DFT results

Formula, Space group, Case, Method, Maximum distance from Ag to its first-shell neighbors [angstrom], Relative volume variation [%]
BaAgZn2Ga, Imm2, at 3 GPa, DFT (r2SCAN), 2.627, -4.982